First-principles data

Cu2Al6O5(BO3)4 (Cm, No. 8), at 300 K; r2SCAN; lattice thermal conductivity κL in the a direction: 2.7 W/m-K; lattice thermal conductivity along the b axis: 3.4 W/m-K; κL,c: 2.6 W/m-K
Cs3Mo2Br9 (P63/mmc, No. 194), at 300 K; r2SCAN+U+rVV10; κ_lat: 0.42 W/m-K; κL (isotopically pure): 0.43 W/m-K; κ_lat (grain size 100 nm): 0.37 W/m-K; thermal diffusivity of the lattice: 0.35 mm²/s; CV per unit volume: 1.20 MJ/(m³ K); heat-capacity-weighted relative anharmonic linewidth (% of phonon frequency): 4.5
CuRuTeO6 (C2/c, No. 15), at 300 K; r2SCAN; lattice thermal conductivity κL in the a direction: 6.3 W/m-K; lattice thermal conductivity along the b axis: 6.5 W/m-K; κL,c: 3.4 W/m-K